Calculated properties

1. clean Pt(111) vs. amorphous SiO$_2$ with 4.1 OH/nm², initial uptake of MoCl5 after the inhibitor trimethoxy(propyl)silane (100 Pa; a full layer wherever it stays), partial pressure of the precursor: 10 Pa: transition-state theory on rev-vdW-DF2//r2SCAN+rVV10 (no better than guessing on published processes) (remark: this method missed its lab check on sticking probabilities; first steps on ideal surfaces, not a film's selectivity; one patch of a glass that a learned potential made; the limits are for a further step that takes 1 s or no time; the slab has a lower form; this approach missed its lab check on selectivity; uptake on Pt(111) is rough; uptake on SiO2 may be too low) lower limit of log10 of the uptake-rate ratio Pt(111)/SiO$_2$ at 550 °C 0.3, upper limit of log10 of the uptake rate on Pt(111) over that on SiO$_2$ at 550 °C 2.8